Calculated properties

F2 O2 P1 Tl1 (Cmcm, no. 63) by r2SCAN+rVV10 -> electron density of states mass 1.0 m_e, effective density of conduction states at 300 K 2.5e+19 per cm³, distance to the next conduction band 1.29 eV, hole mass 2.3 m_e, hole density of states mass 8.6 m_e, effective density of valence states at 300 K 6.3e+20 per cm³
Br6 Pb2 Ra1 (P-31m, no. 162) by r2SCAN+rVV10 -> electron density of states mass 0.53 m_e, effective density of conduction states at 300 K 9.7e+18 per cm³, distance to the next conduction band 0.66 eV, hole mass 2.6 m_e, hole density of states mass 3.0 m_e, effective density of valence states at 300 K 1.3e+20 per cm³
Ca1 K1 O9 P3 (Pnma, no. 62) by DFT (r2SCAN) -> electron density of states mass 0.58 m_e, effective density of conduction states at 300 K 1.1e+19 per cm³, distance to the next conduction band 0.78 eV, hole mass 11 m_e, hole density of states mass 20 m_e, effective density of valence states at 300 K 2.2e+21 per cm³
Gd1 In1 O4 Rb2 (P-3m1, no. 164) by DFT (r2SCAN) -> electron density of states mass 0.55 m_e, effective density of conduction states at 300 K 1e+19 per cm³, distance to the next conduction band of its spin 1.70 eV, hole mass 2.5 m_e, hole density of states mass 4.1 m_e, effective density of valence states at 300 K 2.1e+20 per cm³
K3 Na1 O9 Pu2 (P-3m1, no. 164) by DFT (r2SCAN) -> electron density of states mass 8.3 m_e, effective density of conduction states at 300 K 6e+20 per cm³, distance to the next conduction band of its spin 0.00 eV, hole mass 3.6 m_e, hole density of states mass 8.8 m_e, effective density of valence states at 300 K 6.5e+20 per cm³
Li3 O4 W1 (P-1, no. 2) by r2SCAN+U -> electron density of states mass 5.3 m_e, effective density of conduction states at 300 K 3e+20 per cm³, distance to the next conduction band 0.69 eV, hole mass 3.7 m_e, hole density of states mass 7.3 m_e, effective density of valence states at 300 K 5e+20 per cm³
Ag1 Cl6 Na1 Ru1 (P-31c, no. 163) by DFT (r2SCAN) -> electron density of states mass 2.4 m_e, effective density of conduction states at 300 K 9.3e+19 per cm³, distance to the next conduction band of its spin 0.18 eV, hole mass 4.6 m_e, hole density of states mass 5.6 m_e, effective density of valence states at 300 K 3.3e+20 per cm³
Cr2 O8 Pr1 Rb1 (P-3m1, no. 164) by DFT (r2SCAN) -> electron density of states mass 3.6 m_e, effective density of conduction states at 300 K 1.7e+20 per cm³, distance to the next conduction band 0.00 eV, hole mass 4.6 m_e, hole density of states mass 7.0 m_e, effective density of valence states at 300 K 4.6e+20 per cm³